Computed values

Pb3SnTi2O9 [No. 65], at 3 GPa; r²SCAN; unit cell dimension a: 5.611 Å; b-axis length: 16.82 Å; c-axis length: 3.976 Å; crystal density: 8.674 g/cc; mean NN distance: 2.093 Å; shortest Sn–X distance (X in the first shell): 1.988 Å
ordered Ba0.5Sr0.5RuO3 [No. 44]; GGA-PBE; unit cell dimension a: 5.663 Å; b-axis length: 7.997 Å; c-axis length: 5.704 Å; crystal density: 6.726 g/cc; mean NN distance: 2.132 Å; shortest Ba–X distance (X in the first shell): 2.652 Å
LaCu4Ni [No. 65], -2% biaxial strain in the (001) plane; GGA-PBEsol; unit cell dimension a: 4.969 Å; b-axis length: 8.637 Å; c-axis length: 4.061 Å; crystal density: 8.607 g/cc; mean NN distance: 2.543 Å; shortest Cu–X distance (X in the first shell): 2.476 Å
Sn2HfTiO6 [Amm2], -1.2% uniaxial strain along [001]; GGA-PBEsol; unit cell dimension a: 7.844 Å; b-axis length: 5.749 Å; c-axis length: 5.856 Å; crystal density: 7.039 g/cc; mean NN distance: 1.969 Å; shortest O–X distance (X in the first shell): 1.829 Å
HfTi2TaSi8 [No. 6], at 2 GPa; r²SCAN; unit cell dimension a: 7.110 Å; b-axis length: 3.584 Å; c-axis length: 7.125 Å; crystal density: 6.420 g/cc; mean NN distance: 2.501 Å; shortest Ta–X distance (X in the first shell): 2.614 Å
TbNiAu2Cu8 [No. 194]; GGA-PBE; unit cell dimension a: 4.960 Å; c-axis length: 16.05 Å
Cu2ScAlO4 [No. 187], +1.5% biaxial strain in the (11-20) plane; GGA-PBEsol; unit cell dimension a: 3.053 Å; c-axis length: 23.07 Å; crystal density: 4.754 g/cc; mean NN distance: 1.898 Å; shortest Sc–X distance (X in the first shell): 2.072 Å; longest center-to-vertex distance in the Sc coordination polyhedron: 2.083 Å
ZrRuCo5Ge6 [No. 35], -1.5% biaxial strain in the (010) plane; GGA-PBEsol; unit cell dimension a: 4.905 Å; b-axis length: 9.015 Å; c-axis length: 7.609 Å; crystal density: 9.108 g/cc; mean NN distance: 2.399 Å; shortest Zr–X distance (X in the first shell): 2.595 Å
AlBNP [No. 187]; PBE+D3(BJ); unit cell dimension a: 3.159 Å; c-axis length: 6.924 Å; crystal density: 2.297 g/cc; mean NN distance: 1.824 Å
rutile RuO2, -2.4% biaxial strain in the (001) plane; GGA-PBEsol; unit cell dimension a: 4.355 Å; c-axis length: 3.146 Å; crystal density: 7.404 g/cc; mean NN distance: 1.902 Å; shortest Ru–X distance (X in the first shell): 1.902 Å; longest center-to-vertex distance in the Ru coordination polyhedron: 1.965 Å [experiment: unstrained RuO2 (C4 (rutile) type, P42/mnm): a = 4.52, c = 3.12 Å; unstrained RuO2 (P42/mnm): density = 7 g/cm³]
Ti3CrMo2N6 [No. 174], -0.75% biaxial strain in the (0001) plane; GGA-PBEsol; unit cell dimension a: 4.962 Å; c-axis length: 5.552 Å; crystal density: 6.613 g/cc; mean NN distance: 1.978 Å; shortest Cr–X distance (X in the first shell): 2.028 Å; longest center-to-vertex distance in the Cr coordination polyhedron: 2.028 Å
CrPd3Co2O6 [C2/m], -1.5% biaxial strain in the (001) plane; GGA-PBEsol; unit cell dimension a: 4.837 Å; b-axis length: 8.379 Å; c-axis length: 6.204 Å; crystal density: 8.004 g/cc; mean NN distance: 1.915 Å; shortest Cr–X distance (X in the first shell): 1.926 Å
hexagonal CdSe, +1% uniaxial strain along [0001]; GGA-PBEsol; unit cell dimension a: 4.295 Å; c-axis length: 7.100 Å; crystal density: 5.605 g/cc; mean NN distance: 2.638 Å; shortest Se–X distance (X in the first shell): 2.638 Å; longest center-to-vertex distance in the Se coordination polyhedron: 2.648 Å [experiment: unstrained CdSe (P63mc): density = 5.74 g/cm³ (300 K); unstrained CdSe (wurtzite, P63mc): a = 4.3, c = 7.01 Å (300 K)]
K2Na2OI2 [No. 139], +2.4% biaxial strain in the (001) plane; GGA-PBEsol; unit cell dimension a: 5.337 Å; c-axis length: 15.32 Å; crystal density: 2.999 g/cc; mean NN distance: 2.588 Å; shortest Na–X distance (X in the first shell): 2.208 Å; longest center-to-vertex distance in the Na coordination polyhedron: 2.208 Å
hcp Al; r²SCAN; unit cell dimension a: 2.821 Å; c-axis length: 4.632 Å; crystal density: 2.807 g/cc; mean NN distance: 2.821 Å [experiment: Al (Fm-3m): density = 2.698 g/cm³ (at STP)]
W4Mo2Ir3Ag3 [Pm]; r²SCAN; unit cell dimension a: 4.943 Å; b-axis length: 4.509 Å; c-axis length: 8.318 Å; crystal density: 16.37 g/cc; mean NN distance: 2.720 Å; β (conventional cell): 90.03 degrees